formula & symmetry & case & method & remark & result \\
\hline
NbIr₃ & Pm3̄m & +1.5% (001) biaxial strain & PBEsol & - & electronic DOS in a window of about ±0.2 eV centered on the Fermi energy 0.412 states/eV per atom; mean Fermi velocity ⟨vF⟩ 5.946 10⁵ m/s; strain energy 12.06 meV/atom; mean in-plane stress (negative in compression) 8.593 GPa \\
Hg3Ga3Sb2AsTe3 & Cm & - & mBEEF & - & electronic DOS in a window of about ±0.4 eV centered on the Fermi energy 0.062 states/eV per atom \\
Ba₂ZrSnO₆ & Fm3̄m & - & WC & doubtful: the cell and its end members may not have kept one structure & ΔH_mix relative to BaSnO₃ (Pm3̄m) and BaZrO₃ (Pm3̄m) -33.90 meV/atom \\
Ti₄NiPt₃Ge₄ & P4̄3m & - & PBEsol & doubtful & ε(0) 25.3 \\
VP₄ (vanadium tetraphosphide) & C2/c & -2.4% (100) biaxial strain & r2SCAN+rVV10 & - & electronic DOS in a window of about ±0.2 eV centered on the Fermi energy 0.420 states/eV per atom \\
TiMnRhSn & F4̄3m & - & HSE12 & - & computed energy gap 1.03 eV \\
Be₃Zn₂SeTe₄ & R3m & - & r2SCAN & - & V/N 23.8 Å3/atom \\
MgRu2ZnGa2 & P-3m1 & - & PET-MAD-S 1.6 (machine-learned potential) & - & frequency of the lowest Γ-point optical mode (negative values denote imaginary frequencies) 110.3 1/cm \\
TaWSe₃Te & P3m1 & [0001], [11̄00] shear strain component = +1.5% & HSE06+D3(BJ) & - & electronic DOS in a window of about ±0.2 eV centered on the Fermi energy 0.430 states/eV per atom; strain energy 0.332 meV/atom; τ_shear 0.352 GPa \\
MgCd3STe3 & P3m1 & - & TASK & - & directional harmonic mean hole mass ⟨1/mh*⟩⁻¹ 0.386 m_e \\
NaSrSb & F-43m & - & PBEsol & - & electron effective mass 0.18 m_e \\
SrPt₂Al₉ & P6/mmm & fixed SrCo₂Al₉ cell & r2SCAN & - & electronic DOS in a window of about ±0.4 eV centered on the Fermi energy 0.328 states/eV per atom \\